{"compound": "Ge2SiO6", "space_group": "C2", "method": "r²SCANh", "atomic volume [Å3/atom]": 13}
{"compound": "monoclinic Y2Co3Ru3B4", "space_group": "P2/m, monoclinic", "method": "r2SCAN", "atomic volume [Å3/atom]": 12}